compound; space group; method; result
DyNaRb2Cl6; Fm-3m; r²SCAN+rVV10 shifted to the HSE06 gap; "direct optical absorption onset E_onset at 10 μm⁻¹ 6.82 eV; linear absorption coefficient (direct transitions, 589 nm) 0.00 per μm; η_max of an ideal 0.5 μm thick solar cell (direct transitions only) 0.0 %"
ScY3Na4O8; R-3m; r2SCAN; "number of electrons in occupied 4d states per Y atom 1.3; occupied Y 4d band center relative to the valence band maximum -1.78 eV; number of electrons in occupied 3d states per Sc atom 1.2; occupied Sc 3d band center relative to the valence band maximum -1.66 eV; number of electrons in occupied 2p states per O atom 5.1; occupied O 2p band center relative to the valence band maximum -1.19 eV"